Calculated properties

Calculations on YIF2 [P-3m1] with r2SCAN+rVV10 yield a magnetic moment of 0.00 μB per atom.